DFT results

According to r²SCAN on r²SCAN+rVV10 geometries, intact adsorbed GaCl3 on bare NiSi(010), in the setting Pnma, whose b is the shortest axis (coverage 0.89 per nm²) (remark: the thin slab distorts; the surface is metastable, as it has a lower form; partly dissociated, with a bond stretched by over 18%; at best metastable, as a reacted form is lower) has a Φ (with adsorbate) of 5.39 eV.
At the LAK with a full core hole on r²SCAN geometries level, an O atom (neighbours In at 2.03 Å (which has 5 O), In at 2.04 Å (5 O), In at 2.16 Å (6 O); 3.88 Å from the defect) at an O vacancy (charge 0; the missing O was bonded to 1 In and 2 Ga; nearest metals In at 1.4 Å, Ga at 1.8 Å, Ga at 2.3 Å, In at 3.5 Å and In at 3.5 Å) in a-In–Ga–Zn–O with cation ratio In:Ga:Zn = 3:1:1 (1 eV broadening, energies calibrated against the measured ZnO peak) (remark: such values missed their lab check; a learned potential made the glass; it may ionize in a larger cell) shows a X-ray absorption onset E_onset at the O K edge (0.25 Mb criterion) of 531.03 eV, an O K-edge absorption centroid position in the 528–548 eV window of 538.51 eV, an O K-edge XAS peak position (1st of 4 peaks) of 532.6 eV, an O K-edge XAS peak position (peak 2 of 4) of 536.8 eV, an E_peak (O K-edge absorption, peak 3 of 4) of 539.5 eV and an oxygen K-edge absorption peak energy (4th of 4 peaks) of 542.0 eV.
At the r²SCAN+rVV10 level, O2 adsorbed on bare Ge(111), with adatoms and rest atoms (2×2) (coverage 0.60 per nm², intact) (remark: at best metastable, as a reacted form is lower in r2SCAN+rVV10; a bond of the surface opens) shows a net Bader charge of the adsorbate of -1.20 e, a vacuum level shift ΔE_vac due to adsorption of 0.14 eV and an absolute Hirshfeld spin moment of the adsorbate of 0.00 Bohr magnetons.
At the RPBE//rev-vdW-DF2 level, Al(CH3)2Cl* → Al(CH3)2* + Cl* on the Al-terminated Al3Ta(110) surface with 3.6 N(CH3)2/nm² preadsorbed (1.4 nm² of surface per periodic cell) (remark: the layer rearranges into a higher form than its reference, and a lower one may exist; the clean surface's value is doubtful) shows a change in apparent activation energy relative to the clean surface, both measured from the gas phase of 1.66 eV.
According to one-shot HSE06 on r²SCAN+rVV10 orbitals and geometries, a free-standing (110) film of 10 cation layers cut from zinc blende (F-43m) GaN (4.5 × 4.5 × 4.5 Å cell setting, 2×2 lateral supercell, uptake of 3 H2O per 57 Å² of each surface) (remark: not checked against measurements; sensitive to the arrangement of H) has a shift in bulk-based ionization potential from the bare-slab value (averaged over both surfaces) of -0.24 eV.
At the HSE06 (partly with r²SCAN force constants) + T-matrix level, interstitial Cl in wurtzite AlN [P63mc] (charge +1) (remark: not checked against measurements; the defect's scattering is probably a little low; a charged defect's resonance can depend on the cell's size) shows a minimum resonant phonon-scattering frequency, sharp or broad, from the phase shifts δ(ω) of 4.2 THz.
At the r2SCAN meta-GGA level, a nitrogen–aluminum defect pair (N_{O}–Al_{Si}) in α-quartz silica (lowest formation energy configuration for each q) (remark: depends on the cell's size; not checked against measurements) shows a relaxation volume in charge state +1 with the Fermi level at the valence band maximum of -2.3 Å³ and a relaxation volume ΔV_rel of the +1 charge state, Fermi energy at the conduction band edge of 12.6 Å³.
At the B3LYP-D4/C-PCM level, H2SO5-mediated oxidation of the SiGe model compound GeH2(SiH3)–H at the Ge–H bond in water (concerted oxidation pathway, 3 extra explicit waters, 1 mol L⁻¹ pre-associated etchant) (remark: this method missed its lab check; B3LYP-D4 and ωB97M-V disagree, so the saddle may be misplaced; ωB97M-V's barriers for Ge and SiGe are far above those from measured etch rates) shows an increase in Gibbs energy at 25 °C across the pair of points setting the barrier in ωB97M-V of 95.2 kJ/mol.
At the HSE06 ΔSCF on r²SCAN+rVV10 geometries level, a Hf atom (bonded to 4 N, and to O of the surface) of intact adsorbed Hf(NMe2)4 on hydroxylated (111)-oriented MgO slab with 13.1 bridged OH groups per nm² (1.09 nm⁻² coverage) (remark: its lab check passed, but had no case like this; its calibration, in a metal, may not carry over; less sure for a transition metal in a compound) shows an E_B(Hf 4f7/2) (adsorbate-free surface E_vac = 0, calibrated to one experimental line) of 18.75 eV.
At the r²SCAN ΔSCF level, a copper–magnesium defect pair (Cu_{i}–Mg_{Hf}) in monoclinic hafnium oxide (charge +1, atom: O with 1 Cu at 1.82 Å, 2 Hf at 2.16 to 2.23 Å and 1 Mg at 2.24 Å, 1.8 Å from the defect) (remark: such values missed their lab check; less sure, as charge may have moved towards the hole) shows an O 1s XPS chemical shift vs. the equivalent site in the defect-free crystal of 0.65 eV, an O 1s BE shift referenced to the mean over O sites in the pristine host of 0.40 eV and a screening contribution to the O 1s binding-energy shift with respect to the corresponding site in the pristine crystal of -0.58 eV.
According to r²SCAN-D4//ωB97X-D3(BJ), the gas-phase proton-transfer reaction Mo(CH2CHCH2)4 + HCl → Mo(CH2CHCH2)3Cl + CH3CHCH2 (remark: the same calculation in ωB97M-V missed its lab check on activation energies) has an enthalpy of the singlet transition state for step 2 of 2 relative to the separated reactants at 298 K of 54.6 kJ/mol.
According to LAK on r²SCAN geometries, a Zn atom (bonded to 5 O; to 4 O without the defect; 3.92 Å from the defect) at an O vacancy holding one H (charge +1; as H on metal; the missing O was bonded to 1 In, 1 Ga and 1 Zn; nearest metals Zn at 1.8 Å, In at 2.0 Å, Ga at 2.5 Å, Ga at 3.3 Å and In at 3.7 Å) in amorphous InGaZnO4 (cooled at 3 K/ps) (remark: such values missed their lab check; a learned potential made the glass; the sign means little, as η is near 1) has a ⁶⁷Zn quadrupolar coupling constant C_Q of -6.4 MHz.
According to ωB97M-V//ωB97X-D3(BJ), the gas-phase dissociative ionization e⁻ + HfCl3(NMe2) → HfCl3 + NMe2⁺ (rearranged) + 2 e⁻ (remark: not checked against measurements) has a 0 K thermochemical limit for the reaction of 9.96 eV.
At the r²SCAN+rVV10 level, the ligand transfer F* + Zn(CH3)2 → CH3* + ZnF(CH3), which hands CH3 to a top La atom (originally bonded to 9 F) on (0001) facet of LaF3 (simulation cell with a 1.33 nm² cross-section parallel to the surface) (remark: the ligand ends on another atom) shows a d(C-La) in the product for the intended bond of 3.62 angstrom.
At the HSE06 on r²SCAN geometries level, AlSb (F-43m) with Be on 3.12% of the Al sites (5.4×10²⁰ cm⁻³) (periodic array of neutral dopants, at the undoped r2SCAN+rVV10 lattice, no spin-orbit coupling) (remark: not checked against measurements) shows a p/N_A of 1 and a calculated band gap E_g of the undoped host of 1.739 eV.
At the DFT-LDA level, a bilayer of α-In2Se3-type In2S3 (fourfold side up) on α-In2Se3-type In2S3 (fourfold side down) in AbBcA AcBbA stacking (layers pressed together at 1 GPa, registry given from bottom to top, anions as capital letters) (remark: not checked against measurements; a layer's own planes slip at some shifts, so it may keep its form only by symmetry) shows an energy (enthalpy) relative to AbBcA BaCcB stacking of 152.42 meV per unit cell and a van der Waals gap (distance between facing atomic planes) of 3.435 angstrom.